Simulation summary

compound  symmetry  system  method  remark  ΔE_sub [eV]
AlCo2Ge  P4/mmm  In at the Ge position (In(Ge)), 1 in 8  DFT-LDA  doubtful: it includes the strain energy of another functional's geometry  1.1
Cs2VCl4Br2  I4/mmm  Rb substituting for Cs, 1 in 8  r2SCAN meta-GGA  doubtful: the reference from which the result counts may be unsound  -0.4
Hg5S2Te3  F222  Bi substituting for Te (site 1 of 2), 1 in 9  GGA-PBEsol  -  1.1
SrMgPdGe2  I-4m2  In substituting for Pd, 1 in 5  MS-B86bl  doubtful: it includes the strain energy of another functional's geometry  0.7
pyrochlore O7V2Y2  -  Bi at the Y position (Bi(Y)), 1 in 8  r2SCAN meta-GGA  -  7.0
O6PtRa2Sc  Fm-3m  N at the O position (N(O)), 1 in 24  r²SCAN+rVV10  -  4.2
BeN2OSr3  P4/mmm  Mg at the Be position (Mg(Be)), 1 in 4  GGA-PBEsol  -  2.1
HfCr2Al5  C2/m  Y substituting for Hf, 1 in 4  vdW-DF2  doubtful: it includes the strain energy of another functional's geometry  -1.8
Au3Bi2Na2Rb  R-3m  Cs at the Rb position (Cs(Rb)), 1 in 4  GGA-PBEsol  doubtful  0.0
HfInSc2  P4/mmm  Lu at the Sc position (Lu(Sc)), 1 in 16  MACE-MPA-0 (machine-learned potential)  -  0.1
CuMg3Y2  R-3m  Fe at the Cu position (Fe(Cu)), 1 in 4  MACE-MPA-0 (machine-learned potential)  -  1.2
Al8YZr3  P3m1  Na at the Zr position (Na(Zr)) (next to 12 Al, 3 Y and 1 Zr), 1 in 9  OFR2  doubtful: it includes the strain energy of another functional's geometry  1.5